Computed values

When the band of the O-H stretch of weakly hydrogen-bonded OH bonded to Si (one mode per cell) at the reacting site before the step O-Hf(C5H5)(OH)2* + H2O → O-Hf(OH)3* + CpH (earlier: HfCp(NMe2)3 binds at O-H and loses NMe2 as HNMe2, then H2O replaces the grafted group's NMe2 with OH, releasing HNMe2 (twice)) on α-cristobalite SiO2(101) with 4.9 single silanols per nm² (1.6 nm² cell) is calculated with r2SCAN+rVV10, the average length of the bonds undergoing the stretching vibration is 0.970 Å, the Cartesian force constant of the bonded pair projected onto the bond axis is 46.2 eV/Å² and the H···O hydrogen-bond length is 2.24 Å.